Calculations on a C atom (in C2F4; bonded to 2 F and C, and to Si of the surface) of reacted C2F4 (turned into C2HF4O (with OH from the slab, on Si)) on α-cristobalite SiO2(101) with 4.9 Q³ silanols/nm² (at a coverage of 0.61/nm²) with r2SCAN on r2SCAN+rVV10 geometries (remark: other products may be lower) yield a ground-state q_Bader(C) of 0.60 e, a C Bader charge (core-hole state, incl. hole charge) of 0.05 e and an adsorbate Bader electron gain in the core-hole state (overstates charge transfer) of 0.29.

With r2SCAN on r2SCAN+rVV10 geometries, we obtain for a C atom (bonded to H, 2 C and Mg; one of 5 alike) of intact adsorbed MgCp2 on Ru(0001), with a quarter layer of O in hcp hollows (2×2) (coverage 0.99 per nm²) (remark: partly dissociated, with a bond stretched by over 18%) a ground-state q_Bader(C) of -0.23 e, a C Bader charge (core-hole state, incl. hole charge) of -1.29 e, an adsorbate Bader electron gain in the core-hole state (overstates charge transfer) of 0.53 and a range (max − min) of C 1s shifts over like atoms in the initial-state approximation of 0.09 eV.